Simulation summary

Q: What does DFT-HSE06 give for a Rh_Ga center in wurtzite gallium(III) nitride (spin state with total moment 2 μB for defect charge 0 and 3 μB for defect charge -1)?
A: The mass-weighted atomic displacement between the relaxed 0 and -1 charge states is 1.55 amu^½ Å and the maximum displacement of any atom between the q = 0 and q = -1 geometries is 0.21 Å.

Task: estimate the optB88-vdW//rev-vdW-DF2 result for CHNH(ads) → HCN(ads) + H(ads) on C54-TiSi₂(131) (Si/Ti termination, a < b < c) (remark: not checked against measurements; the surface itself rearranges).
Answer: ΔE_rxn (species adsorbed separately) 0.25 eV

Q: What does r2SCAN-D4//ωB97X-D3(BJ) give for CH₂FCHF₂ → CHF₂CHF + H (gas phase) (parent molecule: 1,1,2-trifluoroethane) (remark: not checked against measurements)?
A: The BDE(0 K) is 4.04 eV.

Task: estimate the PBEsol ΔSCF on r2SCAN+rVV10 geometries result for a Br atom (bonded to 3 Cu of the surface; one of 2 alike) of reacted Br2 (split into 2 × Br (on Cu)) on clean (111) surface of copper (adsorbed at an areal density of 1.14/nm²) (remark: not checked against measurements; other products may be lower).
Answer: change in Br 3d5/2 binding energy from that of Br bonded to Br in Br₂ vapour, after adding the surface's pre-adsorption work function -3.76 eV

Task: estimate the r2SCAN+rVV10 result for AlMe2Cl adsorbed on bare TiC(100) (coverage 0.82 per nm², intact) (remark: this method missed its lab check).
Answer: Ead with ½ E([AlMe2Cl]2) as the gas-phase reference -1.37 eV

Task: estimate the r2SCAN + one-dimensional multiphonon theory with HSE06 coupling result for a Si_P center in zinc-blende indium(III) phosphide (spin state with total moment 1 μB for defect charge 0 and 0 μB for defect charge -1) (remark: depends on the cell's size; from an extrapolated curve; near or past the s-wave limit, so it only shows fast capture; such values missed their lab check badly, and real capture can be far faster).
Answer: hole-capture cross section of the -1 charge state at 300 K, direct multiphonon process 3.1e-13 cm²

Task: estimate the rev-vdW-DF2 result for an ordered monolayer of the thiol C11H24OS (R-SH → RS* + ½ H2, R = 11-hydroxyundecyl) on (0001) face of bare cobalt (molecules packed at 4.76 per nm², 1 to a cell) (remark: not checked against measurements).
Answer: energy change per molecule on reaction of the gas with the uncoated surface (negative if energy is released) -2.63 eV, grafting energy per unit area from the vapour onto the ungrafted surface (negative = favourable) -12.5 eV/nm² and substrate workfunction (WF) before SAM deposition 5.23 eV

Task: estimate the r2SCAN+rVV10 result for an unsupported (001) nanosheet comprising 4 cationic layers of orthorhombic Pca21-ZrO₂ (polar axis [001], positive face: F⁻ added, negative face: O → F, 1 each per 27 Å²) (remark: not checked against measurements).
Answer: Δd_1,2/d_bulk (cation layers counted from the positive-polarization face) -5.5 %, Δd_2,3/d_bulk (cation layers counted from the positive-polarization face) -0.1 % and Δd_3,4/d_bulk (cation layers counted from the positive-polarization face) -1.5 %

Task: estimate the r2SCAN-D4//ωB97X-D3(BJ) result for the gas-phase ion-pair formation e⁻ + GeCl(OEt) → Ge(OEt)⁺ + Cl⁻ + e⁻ (remark: not checked against measurements).
Answer: thermochemical threshold at 0 K 7.21 eV

Task: estimate the r2SCAN+rVV10//rev-vdW-DF2 result for the reaction Ru(EtCp)(dmpd)* → Ru(cyclo[C(CHCH3)CHCHCHCH])(dmpd)* + H* on Ru(0001) (dmpd: 2,4-dimethylpentadienyl) (remark: the same calculation in rev-vdW-DF2 missed its lab check; an adsorbed state has a lower form, perhaps behind a barrier).
Answer: energy barrier for the surface reaction from the adsorbed initial state 0.33 eV

Task: estimate the r2SCAN on r2SCAN+rVV10 geometries result for one N2 molecule in amorphous sp²-BN (min.-energy site, 1 cell, d(center–nearest atom) = 3.23 Å in pristine glass, min. contact d(N···B) = 3.07 Å) (remark: not checked against measurements; the glass is a bond-switching model; for the intact gas, which may also react with the glass).
Answer: incorporation energy relative to the isolated gas species (negative if bound) -0.11 eV

Task: estimate the r2SCAN + T-matrix and Boltzmann transport result for a S_O center in wurtzite beryllia (uncharged defects, mean over crystal directions) (remark: this method missed its lab check).
Answer: κL at 300 K with 1 × 10¹⁷ defects/cm³ 353 W/m-K, lattice thermal conductivity at 300 K for a defect concentration of 1 × 10¹⁸ cm⁻³ 350 W/m-K, lattice heat conductivity for 1 × 10¹⁹ defects per cubic centimeter at 300 K 325 W/m-K, lattice thermal conductivity κL (300 K, 1e20 defects/cm³) 213 W/m-K and phononic thermal conductivity at 300 K with 1 × 10²¹ defects per cubic centimetre 88.3 W/m-K

Q: What does DFT-PBEsol give for the band of the torsion of OH bonded to Mo (mixed with the bend of OH bonded to two Al; one mode per cell) at the reacting site after the step O-MoF5* + H2O → O-MoF4(OH)* + HF (earlier: MoF6 binds at O-H and loses F as HF) on surface-hydroxylated α-Al₂O₃(0001) with bridge-bonded OH at an areal density of 15.3 nm⁻² (1.4 nm² per periodic cell) (remark: such values missed their lab check in r2SCAN+rVV10; the product may have lower forms; less sure, as it couples to atoms that were held)?
A: The harmonic frequency is 541 cm-1.

Task: estimate the r2SCAN ΔSCF result for an In atom (with a share of the trapped electrons; neighbours O at 2.13, 2.16, 2.22 and 2.26 Å; nearest metal In at 2.80 Å; 2.09 Å from the defect) at an O vacancy holding one H (charge -1; as H on metal; the missing O was bonded to 2 In and 2 Ga; nearest metals Ga at 2.0 Å, In at 2.1 Å, In at 2.2 Å, Ga at 2.2 Å and In at 3.5 Å) in amorphous In-Ga-Zn oxide (In:Ga:Zn = 3:2:1) (remark: not checked against measurements; a learned potential made the glass; metals trap two of the electrons, and in HSE06 such forms are almost never as stable as charge +1; without the cell's charged background, about 0.2 eV higher per unit of positive charge).
Answer: In 3d core-level shift (CLS) from the mean In binding energy in the pristine film -0.47 eV

Task: estimate the DFT (LDA) result for GaN (wurtzite), Mg content 16.7% and Zr content 16.7% of cation sites (σ = 0, single SQS configuration, Ga₃₂Mg₈Zr₈N₄₈) (remark: the same calculation in r2SCAN+rVV10 missed its lab check).
Answer: basal-plane high-frequency permittivity ε∞,11, 3 ∥ c 6.17 and out-of-plane optical dielectric constant (parallel to c) 6.36

Q: What does PBE0-D3(BJ)/SMD//B3LYP-D4 give for the breaking of the Y-O bond in a cluster model of Y₂O₃, YCl₂(H₂O)-OY(OH)₂(H₂O), by aqueous H₂O₂ along a pathway that preserves the latter's O-O bond (1 M etchant, 3 extra explicit solvent waters, competing path to the lowest found, bond from metal to incoming group forms first) (remark: this method missed its lab check; rough, as a constrained structure stands in for a saddle; the metal has fewer neighbors than in many solids, so may react far more easily than its film; the metal may hold too few waters; ωB97M-V's barriers on metals are below measured ones; forms with a further bridge, which can be much lower, were left out)?
A: The effective activation Gibbs energy at 25 °C (maximum rise above the lowest preceding minimum, reactants included) is 38.8 kJ mol⁻¹.

Q: What does DFT-r2SCAN give for polar orthorhombic (Pca21) HfO2 with uncompensated vacancies on 6.25% of the O sites (stress-free, Hf32O60 cell, lowest unconstrained path found for polarization reversal in 32 formula units) (remark: not checked against measurements; may be too low; a path that begins at a vacancy wasn't tried)?
A: The energy barrier for polarization reversal is 56.0 meV per formula unit.

Q: What does transition-state theory with Eckart tunneling on r2SCAN-D4//ωB97X-D3(BJ) give for the gas-phase abstraction CuI + H → Cu + HI (remark: not checked against measurements; in ωB97M-V at 300 °C it's limited by collisions, so only an upper bound; overstated, as the saddle lies below the reactants; the pair may be trapped as a complex)?
A: The log₁₀ of the rate coefficient in cm³ molecule⁻¹ s⁻¹ at 100 °C in the high-pressure limit is -8.7, the log₁₀ of the rate coefficient in cm³ molecule⁻¹ s⁻¹ at 200 °C in the high-pressure limit is -8.6, the log₁₀ of the rate coefficient in cm³ molecule⁻¹ s⁻¹ at 300 °C in the high-pressure limit is -8.6 and the log₁₀ of the rate coefficient in cm³ molecule⁻¹ s⁻¹ at 400 °C in the high-pressure limit is -8.6.

Task: estimate the LDA on r2SCAN+rVV10 geometries result for a freestanding (111)-oriented film of R3-phase HfO₂ (5 cation layers thick) (indexed on a 5.1 × 5.1 × 5.1 Å cell, with 1 × (OH⁻ added on the positive face and H⁺ added on the negative face) per 44 Å² cell, faces named by its polarization as cut) (remark: not checked against measurements).
Answer: energy of the parent bulk crystal relative to the bulk monoclinic (P21/c) phase 182.9 meV per cation

Q: What does r2SCAN + spin-orbit coupling give for B1 hafnium mononitride (remark: not checked against measurements)?
A: The G/A (ballistic) across (001) is 1.03 ×10¹⁵ S/m², the G/A (ballistic) across (110) is 1.13 ×10¹⁵ S/m², the G/A (ballistic) across (111) is 1.16 ×10¹⁵ S/m² and the average Sharvin conductance per unit area over all plane orientations is 1.11 ×10¹⁵ S/m².

Task: estimate the r2SCAN-D4//ωB97X-D3(BJ) result for the gas-phase dissociative electron attachment e⁻ + BH2(OiPr) → BH(OiPr) + H⁻ (remark: not checked against measurements).
Answer: thermochemical threshold at 0 K 3.53 eV

Task: estimate the LAK on r2SCAN geometries result for an O atom (bonded to 2 In, 1 Ga and 1 Zn; 3.57 Å from the defect) at an O vacancy (charge +2; the missing O was bonded to 2 In and 1 Zn; nearest metals Zn at 2.0 Å, In at 2.5 Å, In at 2.6 Å, Zn at 2.8 Å and Zn at 3.0 Å) in InGaZnO₄ quenched into the amorphous state at 270 K ps⁻¹ (remark: such values missed their lab check; a learned potential made the glass; includes a lasting rearrangement of the glass).
Answer: ¹⁷O quadrupolar coupling constant C_Q 2.96 MHz

Task: estimate the scalar-relativistic r2SCAN result for an isolated neutral Mo–Pb atom pair (lowest state identified, negative values mean the lead end is negative).
Answer: dipole at 0.4 Å internuclear separation -3.39 D, dipole at 0.45 Å internuclear separation -2.37 D, dipole at 0.5 Å internuclear separation -5.27 D, dipole at 0.6 Å internuclear separation -5.91 D, dipole at 0.7 Å internuclear separation -5.35 D and dipole at 0.8 Å internuclear separation -5.01 D

Q: What does r2SCAN+rVV10 give for the etch step (*O)SiF3 + H2O(g) → *OH + SiF3(OH)(g) (H2O breaking the last Si-O back bond; once the site has reacted with 2 HF) on amorphous SiO2 with 4.1 OH per nm² (at a site where one Si atom starts bonded to F at 1.56, F at 1.57, F at 1.57, O at 1.60 Å, 1.45 nm² cell) (remark: this method missed its lab check on barriers; one patch of a glass that a learned potential made; one site of one small amorphous model; the surface is metastable, as it has a lower form)?
A: The barrier height measured from the adsorbed state is 1.14 eV, the relative energy of the transition state, with the separated reactants as zero is 0.56 eV and the reverse barrier from the adsorbed products is 0.97 eV.